Simulation summary

At the HSE06 on r²SCAN geometries level, the Mo knock-on in MoS$_2$ (2H phase, CN = 6 (S), 150-atom supercell, T = 0 K, r2SCAN+rVV10 lattice parameters, v₀ ∥ [-1 0.73 0.27 -0.02], 55° from a bond axis, miss distance 0.8 Å to the Mo atom 3.1 Å ahead, single MD trajectory, 42.8 eV PKA) (remark: not checked against measurements; run without spin, though a magnetic state lies lower) shows an E$_{stored}$ (relaxed defect configuration) of 9.83 eV.
At the r2SCAN meta-GGA level, the O knock-on in InGaZnO$_4$ (layered, Ga/Zn-ordered, axes b < a < c, PKA bonded to 1 Ga and 3 In, 182-atom supercell, 0 K, recoil along [-1 0.49 -0.37], 60° from the closest bond direction, impact parameter 0.8 Å to the Zn atom 3.7 Å ahead, single trajectory, recoil energy 20.6 eV) (remark: not checked against measurements; may depend on the k-points and the cell's size) shows an E$_{stored}$ (relaxed defect configuration) of 5.99 eV.